First-principles data

formula	symmetry	system	theory	remark	CBM depth below vacuum [eV]	lab value
anticotunnite Li2S(010) slab	-	d_slab = 3.8 Å	rVV10	-	1.98	-
Cu2SnSSe2	Cmc21	(110) surface, 11.8 Å film	r²SCAN+D3(BJ)-ATM	-	4.77	-
BiSeBr	-	ultrathin sheet	DFT-r2SCAN	doubtful	4.55	-
RbHS(010) slab	P21/m	d_slab = 10.1 Å	DFT-r2SCAN	-	1.28	-
CaBiO3(010) slab	P21/c	d_slab = 9.0 Å	TM	-	4.23	-
RbScHgBr6	P312	(11-20) surface, 3.5 Å film	r²SCAN+D3(BJ)	-	3.58	-
beta-TeI	-	ultrathin sheet, thickness of 2 layers	vdW-DF3-opt1	-	5.02	-
Ba3Cu2O5(010) slab	Immm	d_slab = 4.0 Å	WC	-	2.76	-
Cd2Zn3S2Se3(100) slab	Imm2	d_slab = 4.0 Å	DFT (LDA)	-	3.72	-
hexagonal La2O3(10-11) slab	-	d_slab = 8.9 Å	DFT-HSE06	-	0.85	La2O3 (P-3m1): electron affinity = 1.9 eV
Pb2CdS3(001) slab	Immm	d_slab = 12.1 Å	MGGAC	-	3.17	-
CsRbBr2F2	I4mm	(100) surface, 8.3 Å film	DFT-r2SCAN	-	2.96	-
1T-HfSe2	-	ultrathin sheet, thickness of 4 layers	DFT (LDA)	-	5.38	-
B2PAs(110) slab	I-42d	d_slab = 11.5 Å	HISS	-	4.81	-
corundum-type In2S3(10-10) slab	-	d_slab = 7.6 Å	DFT-PBEsol	-	4.83	-
AgBO2(001) slab	C2/c	d_slab = 5.7 Å	DFT-PBEsol	-	4.07	-